First-principles data

Crystal	Case	Method	Remark	Change in the cell's outward dipole (at the transition state, from the surface before the step) [e Å]
α-cristobalite SiO2(101) with 4.9 single silanols per nm²	reaction O-H* + Ti(NEtMe)4 → O-Ti(NEtMe)3* + HNEtMe (first ligand exchange), 1.63 nm² cell	r²SCAN+rVV10	the saddle covers only a later part of the step	0.89